With HISS, we obtain for the (11-20) surface of Zn3S2Te [P3m1] (5.9 Å film) an electron affinity (EA) of 3.2 eV.